First-principles data

At the DFT (r2SCAN) level, Sr on Hf's site next to a vacancy of O in monoclinic HfO2 [P21/c] (on the O site with 3 Hf neighbours at a mean 2.08 Å, net spin 1 μB at charge -1 and 0 μB at charge -2) (remark: the host also self-traps holes; such energies were too low in their lab check) shows a vertical emission energy for radiative capture of a hole by the defect in charge state -2 of 3.26 eV.
According to hybrid DFT (HSE06), Pd on Zr's site in monoclinic ZrO2 [P21/c] (net spin 1 μB at charge -1 and 0 μB at charge -2, in a metastable form at charge -1) (remark: the host also self-traps holes; such energies were too low in their lab check) has a vertical emission energy for radiative capture of a hole by the defect in charge state -2 of 0.92 eV and a vertical hole photoionization energy of the defect in charge state -1 of 3.27 eV.